BaPbF2Br2 (P4mm) | DD-r2SCANH | theoretical energy gap: 5.22 eV
In3AlSbP3 (Pmm2), on the lattice of In3AlAsP3 | DFT (PBEsol) (remark: without LO-TO splitting) | highest optical phonon frequency at Γ: 428 cm-1
MgSiSe3 (R-3) | r2SCAN meta-GGA | static dielectric constant ε0: 16.5
Ag2CaCl4 (C2/m) | MACE-MPA-0 (machine-learned potential) | lowest optical phonon frequency at Γ (imaginary shown as negative): 33.12 cm-1
ordered K0.75Rb0.25Br (Cmmm) | DFT (PBEsol) | volume: 36.4 Å3/atom
ordered KTe0.5S1.5 (Cc) | DFT (PBEsol) | enthalpy of formation: -0.75 eV/atom
Cs2MgSiS4 (I-42m) | DD-r2SCANH | theoretical energy gap: 5.62 eV
ScAlF6 (Fm-3m) | DFT (PBEsol) (remark: doubtful) | electron effective mass: 6.01 m_e